When a Zr atom (bonded to 6 O at 1.94 to 2.32 Å; 3.5 Å from the defect's centre; 1.3 Å into the amorphous ZrO2 from the interface) at interstitial H (charge +1; 4.6 Å into the amorphous ZrO2 from the interface) in a stack of non-crystalline ZrO₂ layer over a non-crystalline SiO₂ underlayer is calculated with r²SCAN ΔSCF on HSE06 geometries (remark: atoms' shifts narrowly missed their lab check; one small model of the interface), the ΔBE (Zr 3d, same atom, with defect minus without) is 0.24 eV.